Calculated properties

HISS gives a film, in (010) orientation, of Ni2Sc2Zn (about 8 Å thick (on the ordered crystal's own axes), with Pt for the outermost Ni) a mean density of states in a window of roughly ±0.2 eV centred on E_F of 0.496 states/eV per atom, a spin polarization near the Fermi level of 17.60 % and a largest local spin magnetic moment μ_spin of 0.363 μB.
DFT-PBEsol predicts that the (100) surface of SmCoGe in Pnma (3.6 Å film) (remark: doubtful) has a surface formation energy of 1.12 J m⁻².